amorphous InGaZnO₄, In atom (with a share of the trapped electrons; neighbours O at 2.09, 2.11, 2.18 and 2.39 Å; nearest metal In at 2.68 Å; 4.05 Å from the defect) at interstitial H (charge -1; as a hydroxyl; nearest metals Ga at 2.5 Å, Zn at 2.7 Å, In at 3.0 Å, In at 3.2 Å and Zn at 3.6 Å); DFT (r2SCAN) (remark: a learned potential made the glass; metals trap two of the electrons, and in HSE06 such forms are almost never as stable as charge +1; includes a lasting rearrangement of the glass); defect-induced increase in the s-electron population of the atom's sphere: 0.13